Sr5Ca2Sn3N2 (Cmmm) by DFT-r2SCAN → volume-normalized absorption cross section of a small nanosphere in water (400–700 nm) 14 μm²/μm³, volume-normalized absorption cross section of a small nanosphere in water (700–1350 nm) 4.2 μm²/μm³
Rb3MnO4 (C2) by r²SCAN+U → magnetic moment per atom 0.25 μ_B/atom
tetragonal SrCa2Mg3 (#123) by DFT-r2SCAN → spectral position of the reflectivity minimum 650 nm, minimum reflectance of the dip 57 %
monoclinic Mn5Ir (#12) by DFT-r2SCAN (remark: metallic, and in good metals electrons carry most of the heat) → bulk-to-shear modulus ratio 1.61, longitudinal sound velocity 4.59 km s⁻¹, shear wave velocity 2.68 km s⁻¹, average sound speed v_avg 2.97 km s⁻¹, Debye characteristic temperature 365 K, κ_L,min 0.94 W/(m K)
orthorhombic Na3RhH6 (#62) by DFT-r2SCAN → bulk-to-shear modulus ratio 1.64, longitudinal sound velocity 4.63 km s⁻¹, shear wave velocity 2.69 km s⁻¹, average sound speed v_avg 2.98 km s⁻¹, Debye characteristic temperature 393 K, κ_L,min 1.1 W/(m K)
hexagonal CaPdSn (#189) by DFT-r2SCAN → unscreened intraband plasma energy 4.02 eV, lowest principal unscreened plasma frequency 3.65 eV, lowest plasmon energy 12.74 eV, plasmonic FOM (−Re ε/Im ε) at 633 nm 0.26, solar absorptance α_s (opaque) 42 %, luminous transmittance of a 10 nm thick film 32 %
orthorhombic La6Sn2Si (#38) by DFT-r2SCAN → θ_CW 37 K
BaCu4SbP2 (P4/mmm) by DFT-r2SCAN → ρλ product along the least favorable axis 45.1 ×10⁻¹⁶ Ω m²